C9H9BrCuN5 (P-1) by r2SCAN+rVV10 -> hole mass (at 2° from b) 6.9 m_e
Na2Cr2NpS6 (C2/m) by DFT-r2SCAN -> bulk modulus 45 GPa
Nb9Mo7 (Pm-3m) by DFT-r2SCAN -> permittivity at 633 nm (ε1) -3.1, permittivity at 633 nm (ε2) 21
MnVF5·2H2O (Imma) by r2SCAN+U -> electrons per atom (filled shells, Mn 3d) 5.1, band centre from the valence band top (filled shells, Mn 3d) -2.22 eV, electrons per atom (filled shells, V 3d) 2.9, band centre from the valence band top (filled shells, V 3d) -2.35 eV, electrons per atom (filled shells, O 2p) 5.1, band centre from the valence band top (filled shells, O 2p) -5.31 eV
Ca2RhIrO6 (C2/m) by DFT-r2SCAN -> resistivity times mean free path along worst axis 501 ×10⁻¹⁶ Ω m², spin polarisation of current -100 %
Sr3Th2UN6 (C2/m) by DFT-r2SCAN -> magnetic moment 0.00 μB per atom
InAlCr2O6 (R3) by r2SCAN+U -> bulk modulus 223 GPa
Ag2RuF6 (C2/m) by DFT-r2SCAN -> mean Bader basin volume (Ag) 18.6 Å³, mean Bader basin volume (Ru) 10.7 Å³, mean Bader basin volume (F) 14.1 Å³
V6Mn5Ga (Immm) by DFT-r2SCAN -> mean Bader charge (V) 0.62 e, mean Bader charge (Mn) -0.56 e, mean Bader charge (Ga) -0.88 e
CoSbS (Pbca) by DFT-r2SCAN -> hole mass (along c) 0.36 m_e, hole mass (along a) 0.78 m_e, hole mass (along b) 1.2 m_e
Cs2Ag2CaCl6 (C2/m) by r2SCAN+rVV10 -> hole mass (along b) 1.2 m_e, hole mass (at 15° from a) 1.7 m_e, hole mass (at 15° from the normal to the ab plane) 11 m_e
anatase-type zirconium(IV) oxide by DFT-r2SCAN -> elastic constant (C11) 333 GPa, elastic constant (C12) 108 GPa, elastic constant (C13) 143 GPa, elastic constant (C33) 227 GPa, elastic constant (C44) 18.8 GPa, elastic constant (C66) 36.9 GPa
La4N2Se3 (C2/m) by r2SCAN+rVV10 -> field gradient Vzz (N) -1.50 ×10²¹ V/m², field gradient's asymmetry (N) 0.42, quadrupole coupling size (N) 0.742 MHz, highest NQR line (N) 0.634 MHz
Nd2ScSi2 (P4/mbm) by DFT-r2SCAN -> site moments without 4f moments (Nd) 0.04 μB, site moments without 4f moments (Sc) 0.15 μB
Hf2PtGa2 (P4/mbm) by DFT-r2SCAN -> permittivity at 633 nm (ε1) 9.1, permittivity at 633 nm (ε2) 19
Ba2Au3Zn4Sn (P-4m2) by DFT-r2SCAN -> reflectance (450 nm) 62 %, reflectance (550 nm) 63 %, reflectance (633 nm) 65 %, reflectance (650 nm) 65 %